Relaxed structures from a DFT study of an As dangling bond (backed by two Ga and one As) near the interface of Al2O3 on As-terminated GaAs(001)

They can include metastable forms and reference structures, such as a clean host or a free molecule. Learned potentials proposed many of the starting structures, and made any amorphous part.

A reaction's end (Al56As56Ga48H4O78, charge +1, net moment 1 μB), relaxed in r2SCAN:
242
Lattice="11.3358 0 0 0 11.3358 0 -0.0883 -0.3394 31.3893" pbc="T T T"
As 10.129 3.992 0.179
As 3.682 3.501 0.262
As 1.266 6.547 0.28
As 7.532 7.357 0.324
As 0.991 0.422 0.355
H 11.264 5.123 0.358
As 10.597 9.945 0.408
As 6.658 0.551 0.496
As 4.891 10.166 0.696
Ga 5.48 2.526 1.643
Ga 8.508 5.413 1.556
H 9.819 10.528 1.586
Ga 11.266 2.461 1.702
Ga 2.759 5.223 1.702
Ga 0.165 8 1.843
Ga 5.851 8.209 1.865
Ga 2.844 11.006 1.883
Ga 8.059 11.257 2.331
As 7.059 3.935 2.982
As 4.239 6.735 3.06
As 1.355 3.845 3.2
As 9.88 6.73 3.172
As 4.175 1.17 3.272
As 9.902 1.152 3.284
As 1.485 9.502 3.255
As 7.046 9.492 3.541
Ga 5.656 5.325 4.498
Ga 8.413 2.617 4.612
Ga 11.283 5.291 4.599
Ga 2.881 8.069 4.642
Ga 0.012 10.958 4.637
Ga 2.765 2.531 4.697
Ga 5.55 11.045 4.732
Ga 8.569 8.077 4.77
As 7.054 1.127 6.039
As 4.248 3.956 6.012
As 1.405 6.688 6.018
As 7.04 6.676 6.047
As 1.381 1.058 6.069
As 9.867 3.932 6.061
As 4.189 9.553 6.09
As 9.95 9.575 6.085
Ga 5.631 2.53 7.46
Ga 11.284 2.474 7.469
Ga 2.822 5.318 7.477
Ga 8.45 5.309 7.507
Ga 0.023 8.127 7.466
Ga 5.652 8.147 7.468
Ga 2.782 10.976 7.513
Ga 8.481 11.012 7.458
As 4.232 1.088 8.864
As 9.882 1.071 8.898
As 1.385 3.889 8.867
As 7.039 3.899 8.909
As 9.897 6.743 8.864
As 4.224 6.753 8.887
As 1.386 9.54 8.907
As 7.069 9.577 8.863
Ga 2.807 2.484 10.303
Ga 8.459 2.485 10.322
Ga 5.641 5.347 10.31
Ga 11.294 5.309 10.286
Ga 2.81 8.149 10.334
Ga 8.483 8.153 10.294
Ga 11.287 10.948 10.306
Ga 5.661 11.018 10.287
As 1.387 1.03 11.675
As 7.079 1.062 11.748
As 4.223 3.937 11.701
As 9.839 3.944 11.712
As 1.379 6.7 11.712
As 7.081 6.738 11.728
As 4.237 9.608 11.688
As 9.86 9.554 11.739
Ga 11.248 2.445 13.012
Ga 5.682 2.562 13.103
Ga 11.256 8.078 13.114
Ga 5.678 8.216 13.08
Ga 2.829 11.001 13.141
Ga 2.795 5.306 13.164
Ga 8.444 5.329 13.243
Ga 8.481 10.973 13.216
As 1.351 3.764 14.432
As 9.945 1.087 14.535
As 4.254 1.186 14.479
As 4.282 6.809 14.493
As 1.375 9.487 14.454
As 7.028 9.537 14.615
As 7.029 3.886 14.677
As 9.9 6.724 14.667
Ga 11.222 5.03 15.905
Ga 2.823 8.173 15.918
Ga 0.106 10.971 15.897
Ga 5.652 11.13 15.903
Ga 2.792 2.491 15.985
Ga 5.48 5.308 16.017
Ga 8.529 2.427 16.077
Ga 8.53 8.222 16.122
As 1.913 6.059 17.007
As 9.571 10.146 17.136
As 3.695 10.195 17.148
As 1.844 0.609 17.387
As 3.696 4.338 17.431
As 7.032 1.022 17.537
As 10.12 3.583 17.497
As 7.039 6.688 17.492
H 5.934 2.108 17.707
H 1.429 6.29 18.425
Al 8.691 5.21 18.571
Al 10.038 9.846 19.404
Al 4.239 10.261 19.494
O 9.733 6.116 19.667
Al 6.391 7.396 19.713
O 10.902 8.333 19.951
O 5.068 8.736 20.017
O 5.305 0.289 20.084
O 8.181 4.34 20.137
O 8.409 10.137 20.114
O 2.239 7.504 20.224
O 2.574 10.317 20.174
Al 7.265 0.129 20.27
O 2.723 1.989 20.259
Al 1.476 0.572 20.404
O 5.472 3.247 20.409
O 5.126 6.259 20.442
Al 1.192 9.079 20.388
O 0.058 10.657 20.407
O 8.253 1.603 20.555
Al 4.438 1.793 20.565
O 0.255 1.963 20.6
O 0.351 4.635 20.606
Al 3.943 7.555 20.704
Al 7.239 3.07 20.798
O 2.836 4.688 20.792
Al 1.543 5.92 20.758
O 7.742 7.748 20.781
Al 1.529 3.271 20.92
Al 9.884 4.759 20.899
Al 9.589 7.424 20.895
Al 4.587 4.698 21.115
Al 9.981 1.66 21.276
Al 7.87 9.242 21.848
O 9.694 3.273 22.054
O 9.733 6.06 22.146
O 9.602 8.902 22.142
O 7.196 10.923 22.107
O 1.066 9.062 22.167
O 1.768 0.617 22.28
O 4.4 1.696 22.339
O 3.767 7.718 22.441
Al 10.93 10.119 22.38
O 10.145 0.404 22.497
O 1.323 6.378 22.484
O 7.004 2.912 22.579
O 4.839 4.532 22.836
O 1.477 3.444 22.872
Al 3.4 0.393 23.016
Al 2.071 7.918 23.014
O 4.132 10.241 22.978
O 6.684 8.527 23.165
Al 4.941 8.809 23.266
Al 5.446 2.611 23.434
Al 8.565 3.067 23.4
Al 1.341 1.802 23.558
Al 7.5 0.231 23.736
Al 1.313 5.062 23.664
Al 9.529 5.948 23.862
O 8.63 1.555 24.22
O 11.179 10.309 24.198
O 8.494 4.52 24.35
O 6.009 0.941 24.374
Al 10.033 0.408 24.513
O 2.742 1.145 24.492
O 8.759 7.396 24.459
O -0.04 1.794 24.6
Al 4.603 5.07 24.562
O 11.096 5.374 24.61
O 2.756 5.612 24.563
O 8.637 10.423 24.56
O 2.054 8.481 24.678
Al 6.742 7.679 24.818
O 4.977 3.341 24.94
O 4.929 8.248 24.943
O 6.284 5.945 25.007
Al 9.121 8.901 25.332
Al 0.773 9.517 25.41
Al 7.497 4.902 25.81
Al 3.489 9.014 25.805
Al 5.626 0.375 26.017
O 4.255 10.607 25.975
Al 2.86 0.556 26.176
Al 2.726 6.05 26.344
O 7.582 8.522 26.271
O 10.717 8.754 26.318
Al -0.026 1.977 26.372
Al 10.82 5.136 26.416
O 1.904 10.364 26.394
O 10.288 0.519 26.509
O 4.14 5.052 26.471
O 8.992 5.609 26.604
Al 4.733 3.404 26.708
O 4.464 1.542 26.831
O 1.696 1.883 26.807
O 10.625 3.484 26.94
O 1.121 5.639 26.934
O 6.989 0.096 26.982
O 6.566 3.859 26.961
O 3.155 7.688 26.963
Al 7.722 8.414 27.998
Al 11.091 8.701 28.134
Al 10.303 0.318 28.28
O 3.739 3.173 28.413
Al 8.835 5.64 28.379
Al 1.752 2.39 28.537
O 7.446 6.737 28.506
Al 6.919 0.179 28.706
Al 4.442 1.421 28.737
O 11.162 1.793 28.729
Al 6.823 3.583 28.721
O 10.545 5.518 28.674
O 1.023 7.627 28.702
O 9.386 8.661 28.683
O 0.195 10.36 28.674
Al 2.965 7.709 28.757
Al 10.55 3.552 28.923
O 8.519 3.984 28.9
Al 1.043 5.748 28.855
O 5.12 -0.212 28.994
O 2.662 0.911 29.033
O 6.224 1.965 29.008
O 1.056 3.909 29.099
O 2.899 5.897 29.069
O 8.782 0.039 29.155
O 7.044 9.52 29.218
O 4.843 7.772 29.276
O 2.965 9.436 29.335
O 5.676 4.866 29.399
Al 1.787 10.754 29.491
Al 3.909 4.498 29.628
Al 6.112 6.576 29.735
Al 4.799 9.541 29.7
Al 8.691 9.778 30.033

A reaction's end (Al56As56Ga48H4O78, charge +1, net moment 1 μB), relaxed in HSE06:
242
Lattice="11.3358 0 0 0 11.3358 0 -0.0883 -0.3394 31.3893" pbc="T T T"
As 10.141 4.016 0.18
As 3.593 3.544 0.261
As 1.247 6.656 0.256
As 7.517 7.358 0.325
As 0.848 0.394 0.382
H 11.238 5.133 0.377
As 10.312 10.035 0.561
As 4.826 10.157 0.741
As 6.521 0.574 0.926
Ga 8.484 5.416 1.55
Ga 11.277 2.478 1.718
Ga 5.332 2.679 1.746
Ga 2.714 5.305 1.7
Ga 0.044 8.075 1.81
Ga 5.864 8.196 1.899
Ga 2.739 11.025 1.904
Ga 8.546 10.931 2.082
As 7.041 3.962 3.008
As 4.227 6.757 3.076
As 1.355 3.882 3.199
As 9.855 6.724 3.174
As 4.113 1.173 3.296
As 9.902 1.179 3.283
As 1.424 9.497 3.266
As 7.124 9.548 3.468
Ga 5.644 5.353 4.524
Ga 8.404 2.596 4.605
Ga 11.271 5.303 4.604
Ga 2.859 8.092 4.647
Ga -0.004 10.998 4.642
Ga 2.735 2.559 4.729
Ga 5.598 11.055 4.685
Ga 8.543 8.085 4.762
As 7.046 1.137 6.044
As 4.24 3.972 6.028
As 1.392 6.701 6.025
As 1.365 1.075 6.093
As 9.847 3.939 6.055
As 7.029 6.698 6.064
As 4.208 9.579 6.057
As 9.936 9.587 6.079
Ga 5.625 2.54 7.468
Ga 11.262 2.493 7.48
Ga 2.809 5.335 7.489
Ga 8.447 5.322 7.511
Ga 0.012 8.148 7.467
Ga 5.637 8.17 7.472
Ga 2.797 10.992 7.503
Ga 8.473 11.016 7.462
As 4.229 1.101 8.875
As 9.869 1.08 8.908
As 1.374 3.902 8.878
As 7.036 3.911 8.915
As 4.216 6.77 8.895
As 9.893 6.758 8.869
As 1.391 9.556 8.901
As 7.059 9.59 8.874
Ga 2.8 2.496 10.311
Ga 8.451 2.496 10.334
Ga 11.287 5.324 10.296
Ga 5.636 5.36 10.316
Ga 2.802 8.165 10.343
Ga 8.477 8.164 10.301
Ga 5.657 11.031 10.3
Ga 11.288 10.961 10.306
As 1.383 1.041 11.686
As 4.219 3.949 11.709
As 9.833 3.958 11.724
As 1.375 6.713 11.724
As 7.079 6.747 11.738
As 4.23 9.621 11.701
As 9.858 9.567 11.743
As 7.074 1.072 11.764
Ga 11.243 2.456 13.022
Ga 5.676 2.573 13.116
Ga 11.249 8.09 13.122
Ga 5.677 8.228 13.085
Ga 2.793 5.318 13.176
Ga 2.825 11.016 13.157
Ga 8.481 10.983 13.229
Ga 8.437 5.337 13.258
As 1.35 3.774 14.445
As 4.25 1.198 14.499
As 4.286 6.818 14.5
As 1.37 9.498 14.467
As 9.945 1.096 14.551
As 7.027 9.545 14.628
As 7.028 3.89 14.696
As 9.895 6.736 14.679
Ga 11.215 5.04 15.912
Ga 2.822 8.178 15.916
Ga 0.099 10.975 15.915
Ga 5.652 11.137 15.915
Ga 2.787 2.502 16.004
Ga 5.48 5.316 16.026
Ga 8.529 2.43 16.098
Ga 8.53 8.232 16.137
As 1.916 6.068 16.999
As 3.68 10.207 17.148
As 9.539 10.183 17.146
As 1.85 0.605 17.403
As 3.684 4.363 17.437
As 10.131 3.584 17.512
As 7.048 6.682 17.502
As 7.029 1.023 17.559
H 5.932 2.109 17.736
H 1.448 6.334 18.412
Al 8.698 5.205 18.58
Al 10.035 9.839 19.406
Al 4.236 10.248 19.491
O 9.737 6.11 19.68
Al 6.392 7.384 19.72
O 10.898 8.33 19.945
O 5.059 8.716 20.005
O 5.302 0.273 20.089
O 8.188 4.333 20.144
O 8.408 10.126 20.118
O 2.233 7.482 20.237
O 2.57 10.296 20.171
Al 7.27 0.123 20.263
O 2.729 1.98 20.261
Al 1.482 0.561 20.397
O 5.479 3.233 20.417
Al 1.188 9.066 20.39
O 0.059 10.646 20.417
O 5.128 6.245 20.455
O 8.262 1.594 20.556
Al 4.443 1.78 20.568
O 0.263 1.952 20.602
O 0.36 4.625 20.615
Al 3.941 7.539 20.7
Al 7.25 3.059 20.798
O 2.844 4.672 20.807
Al 1.553 5.9 20.782
O 7.742 7.742 20.786
Al 1.535 3.258 20.927
Al 9.889 4.753 20.903
Al 9.59 7.418 20.901
Al 4.593 4.682 21.124
Al 9.987 1.655 21.274
Al 7.876 9.239 21.842
O 9.697 3.264 22.052
O 9.606 8.896 22.139
O 7.204 10.915 22.104
O 9.741 6.052 22.153
O 1.063 9.045 22.164
O 1.781 0.609 22.274
O 4.404 1.685 22.34
O 3.775 7.712 22.435
Al 10.935 10.116 22.363
O 10.148 0.4 22.492
O 1.335 6.363 22.501
O 7.012 2.901 22.576
O 4.846 4.502 22.844
O 1.481 3.434 22.877
Al 3.407 0.383 23.015
Al 2.081 7.909 23.002
O 4.127 10.227 22.988
O 6.689 8.523 23.165
Al 4.947 8.802 23.264
Al 5.45 2.61 23.423
Al 8.569 3.055 23.393
Al 1.349 1.789 23.546
Al 7.514 0.223 23.729
Al 1.319 5.048 23.678
Al 9.535 5.928 23.869
O 8.641 1.545 24.215
O 11.2 10.318 24.175
O 8.496 4.503 24.348
O 6.019 0.927 24.355
Al 10.047 0.401 24.492
O 2.74 1.133 24.489
O 8.761 7.378 24.457
O -0.028 1.788 24.59
Al 4.609 5.043 24.572
O 11.099 5.355 24.622
O 2.767 5.585 24.572
O 8.657 10.415 24.551
O 2.064 8.464 24.665
Al 6.747 7.663 24.809
O 4.996 3.319 24.945
O 4.938 8.236 24.936
O 6.287 5.93 25.007
Al 9.125 8.887 25.317
Al 0.785 9.508 25.375
Al 7.498 4.884 25.805
Al 3.492 8.996 25.789
Al 5.614 0.359 25.983
O 4.249 10.591 25.957
Al 2.858 0.529 26.166
Al 2.741 6.03 26.349
O 7.59 8.505 26.26
O 10.735 8.747 26.277
Al -0.006 1.968 26.353
Al 10.826 5.116 26.433
O 1.912 10.335 26.377
O 10.308 0.522 26.504
O 4.149 5.025 26.47
O 8.991 5.579 26.601
Al 4.747 3.381 26.712
O 4.466 1.513 26.827
O 1.703 1.843 26.826
O 6.983 0.052 26.925
O 10.645 3.459 26.949
O 1.136 5.615 26.928
O 6.574 3.842 26.963
O 3.175 7.674 26.956
Al 7.736 8.388 27.983
Al 11.128 8.691 28.085
Al 10.332 0.32 28.265
O 3.788 3.146 28.415
Al 8.835 5.616 28.372
O 7.452 6.723 28.509
Al 6.943 0.117 28.633
Al 1.731 2.346 28.56
O 10.555 5.496 28.639
O 9.425 8.61 28.613
Al 4.458 1.391 28.726
Al 6.827 3.559 28.719
O 1.041 7.611 28.663
Al 2.963 7.702 28.748
O 0.199 10.347 28.662
O 11.183 1.781 28.755
Al 1.058 5.733 28.841
Al 10.569 3.546 28.927
O 8.52 3.969 28.905
O 5.147 -0.245 29.001
O 6.254 1.921 28.991
O 8.807 0.029 29.12
O 2.669 0.891 29.077
O 1.076 3.895 29.097
O 2.914 5.889 29.052
O 7.13 9.528 29.21
O 4.846 7.787 29.293
O 5.686 4.853 29.405
O 2.939 9.424 29.369
Al 1.755 10.745 29.546
Al 3.918 4.487 29.614
Al 6.113 6.57 29.74
Al 4.746 9.543 29.735
Al 8.814 9.734 29.94
H 6.812 0.393 30.857

A reaction's end (Al56As56Ga48H4O78, charge +1, net moment 1 μB), relaxed in HSE06:
242
Lattice="11.3358 0 0 0 11.3358 0 -0.0883 -0.3394 31.3893" pbc="T T T"
As 10.135 3.996 0.174
As 1.252 6.656 0.274
As 7.491 7.319 0.315
As 0.84 0.351 0.407
H 11.236 5.1 0.379
As 6.663 0.533 0.466
As 4.247 4.102 0.459
H 5.373 5.11 0.595
As 10.284 10.03 0.6
As 4.881 10.178 0.717
Ga 8.487 5.393 1.546
Ga 11.247 2.44 1.713
Ga 5.623 2.355 1.802
Ga 2.692 5.425 1.831
Ga 0.034 8.09 1.808
Ga 5.864 8.223 1.888
Ga 2.776 10.961 1.885
Ga 8.432 11.029 2.005
As 7.081 3.931 3.037
As 1.368 3.848 3.167
As 9.859 6.714 3.162
As 4.249 6.819 3.153
As 4.122 1.126 3.284
As 9.884 1.154 3.278
As 1.438 9.481 3.275
As 7.146 9.562 3.44
Ga 5.655 5.336 4.531
Ga 8.45 2.596 4.632
Ga 11.29 5.3 4.582
Ga 0.002 10.993 4.626
Ga 2.77 2.553 4.708
Ga 2.869 8.126 4.705
Ga 8.552 8.096 4.74
Ga 5.622 11.03 4.677
As 7.061 1.129 6.038
As 4.252 3.962 6.03
As 1.401 6.692 6.027
As 1.385 1.074 6.072
As 9.889 3.943 6.064
As 7.05 6.698 6.052
As 4.231 9.599 6.091
As 9.949 9.581 6.072
Ga 5.644 2.529 7.466
Ga 11.293 2.487 7.479
Ga 2.819 5.327 7.49
Ga 8.469 5.326 7.504
Ga 0.019 8.141 7.465
Ga 5.656 8.161 7.475
Ga 2.807 11.005 7.512
Ga 8.485 11.011 7.456
As 4.242 1.105 8.883
As 9.887 1.075 8.899
As 1.391 3.896 8.885
As 7.054 3.91 8.905
As 4.229 6.763 8.893
As 9.906 6.757 8.875
As 1.402 9.554 8.896
As 7.076 9.585 8.875
Ga 2.816 2.496 10.321
Ga 8.467 2.492 10.326
Ga 11.299 5.32 10.297
Ga 5.652 5.354 10.311
Ga 2.813 8.161 10.337
Ga 8.49 8.162 10.305
Ga 5.669 11.026 10.299
Ga 11.299 10.955 10.303
As 1.393 1.036 11.686
As 4.235 3.948 11.713
As 9.844 3.953 11.722
As 1.387 6.71 11.722
As 7.089 6.742 11.737
As 4.24 9.617 11.698
As 9.87 9.565 11.745
As 7.088 1.07 11.759
Ga 11.252 2.451 13.02
Ga 5.69 2.568 13.114
Ga 11.26 8.085 13.121
Ga 5.685 8.222 13.082
Ga 2.803 5.315 13.175
Ga 2.832 11.009 13.156
Ga 8.49 10.981 13.227
Ga 8.448 5.332 13.257
As 1.358 3.77 14.442
As 4.259 1.192 14.495
As 4.293 6.816 14.5
As 1.378 9.493 14.468
As 9.952 1.093 14.551
As 7.034 9.542 14.624
As 7.038 3.886 14.695
As 9.906 6.732 14.679
Ga 11.223 5.034 15.912
Ga 2.828 8.172 15.917
Ga 0.104 10.971 15.914
Ga 5.659 11.132 15.914
Ga 2.795 2.496 15.998
Ga 5.487 5.311 16.022
Ga 8.536 2.426 16.099
Ga 8.535 8.227 16.132
As 1.928 6.058 17
As 3.684 10.204 17.144
As 9.539 10.181 17.142
As 1.855 0.603 17.402
As 3.696 4.352 17.434
As 10.135 3.582 17.514
As 7.048 6.682 17.498
As 7.033 1.02 17.559
H 5.936 2.105 17.736
H 1.461 6.318 18.415
Al 8.696 5.204 18.575
Al 10.029 9.842 19.403
Al 4.232 10.249 19.486
O 9.732 6.112 19.674
Al 6.388 7.385 19.715
O 10.891 8.332 19.942
O 5.056 8.718 20.001
O 5.299 0.272 20.085
O 8.184 4.333 20.141
O 8.403 10.128 20.119
O 2.228 7.484 20.233
O 2.567 10.297 20.169
Al 7.266 0.125 20.26
O 2.727 1.98 20.263
Al 1.478 0.561 20.391
O 5.476 3.233 20.416
O 5.122 6.247 20.445
Al 1.182 9.068 20.385
O 0.055 10.648 20.41
O 8.258 1.594 20.556
Al 4.442 1.779 20.566
O 0.26 1.953 20.597
O 0.356 4.626 20.611
Al 3.937 7.542 20.694
Al 7.247 3.06 20.797
O 2.839 4.671 20.801
Al 1.549 5.9 20.775
O 7.735 7.744 20.784
Al 1.531 3.258 20.923
Al 9.885 4.755 20.897
Al 9.583 7.421 20.895
Al 4.59 4.684 21.116
Al 9.985 1.655 21.271
Al 7.869 9.24 21.842
O 9.694 3.266 22.048
O 9.737 6.056 22.146
O 9.599 8.897 22.138
O 7.197 10.918 22.106
O 1.055 9.046 22.159
O 1.772 0.608 22.27
O 4.41 1.673 22.339
O 3.77 7.712 22.43
Al 10.928 10.116 22.363
O 10.149 0.402 22.492
O 1.335 6.361 22.496
O 7.008 2.895 22.577
O 4.845 4.512 22.836
O 1.475 3.432 22.873
Al 3.398 0.381 23.008
Al 2.075 7.911 22.993
O 4.113 10.224 22.996
O 6.681 8.523 23.166
Al 4.94 8.8 23.264
Al 5.451 2.595 23.426
Al 8.568 3.055 23.39
Al 1.339 1.787 23.543
Al 7.51 0.226 23.731
Al 1.316 5.047 23.67
Al 9.529 5.934 23.859
O 8.641 1.548 24.213
O 11.188 10.31 24.177
O 8.489 4.509 24.337
O 6.027 0.928 24.389
Al 10.042 0.4 24.502
O 2.737 1.137 24.48
O 8.755 7.378 24.459
O -0.028 1.782 24.6
Al 4.597 5.044 24.559
O 11.093 5.353 24.609
O 2.762 5.578 24.575
O 8.647 10.42 24.556
O 2.052 8.454 24.657
Al 6.735 7.667 24.814
O 4.963 3.317 24.928
O 4.926 8.235 24.937
O 6.273 5.93 25.011
Al 9.118 8.89 25.318
Al 0.775 9.495 25.373
Al 7.495 4.885 25.794
Al 3.478 9.007 25.786
Al 5.636 0.356 26.03
O 4.262 10.596 25.963
Al 2.864 0.521 26.145
O 7.58 8.517 26.255
O 10.723 8.749 26.284
Al -0.013 1.953 26.368
Al 10.815 5.108 26.412
Al 2.726 6.027 26.351
O 1.925 10.322 26.353
O 10.294 0.514 26.504
O 4.125 5.005 26.489
O 8.989 5.573 26.597
Al 4.743 3.367 26.688
O 4.448 1.523 26.834
O 1.702 1.813 26.831
O 10.649 3.459 26.945
O 6.571 3.815 26.925
O 1.115 5.613 26.924
O 3.151 7.676 26.944
O 6.973 0.087 27.026
Al 7.732 8.422 27.982
Al 11.104 8.709 28.1
Al 10.306 0.318 28.273
O 3.703 3.127 28.449
Al 8.825 5.624 28.37
Al 1.731 2.357 28.545
O 7.454 6.745 28.49
O 9.408 8.645 28.63
Al 4.431 1.384 28.727
O 11.171 1.786 28.737
Al 6.813 3.562 28.687
O 10.539 5.488 28.662
O 1.011 7.613 28.665
Al 2.93 7.723 28.732
O 0.198 10.363 28.655
Al 6.907 0.134 28.757
Al 1.028 5.738 28.833
Al 10.558 3.543 28.931
O 8.498 3.975 28.893
O 5.09 -0.25 28.983
O 6.184 1.96 29.011
O 2.878 5.907 29.022
O 1.073 3.895 29.119
O 8.803 0.038 29.153
O 2.646 0.929 29.167
O 7.098 9.52 29.222
O 5.662 4.886 29.287
O 4.814 7.787 29.266
O 2.906 9.433 29.358
Al 3.906 4.536 29.51
Al 1.731 10.756 29.571
Al 6.1 6.59 29.698
Al 4.716 9.539 29.735
Al 8.766 9.758 29.984
